[RS-DDH] Rb3SbF6 in R3: calculated bandgap energy = 7.8 eV
[AM05] Sc2BC2 in I4/mmm: calculated bandgap energy = 0.0 eV
[BEEF-vdW] Sn4SbAs2 in P1: calculated bandgap energy = 0.0 eV
[HSE06+D3(BJ)] C10H4Cl2N4S4 in P21/c: calculated bandgap energy = 1.6 eV
[HSE12s] NdIr2Cd in Pmma (remark: 4f levels left out): calculated bandgap energy = 0.0 eV
[HSE06] SrCaMg2Cu4 in P4/mmm, +2% uniaxial strain along [100]: calculated bandgap energy = 0.0 eV
[r²SCAN+rVV10] Sn2Te3 in R-3m, +2.4% biaxial strain in the (0001) plane: calculated bandgap energy = 0.0 eV
[HSE06] ordered Cd0.6Hg0.4Se in R3m: calculated bandgap energy = 0.6 eV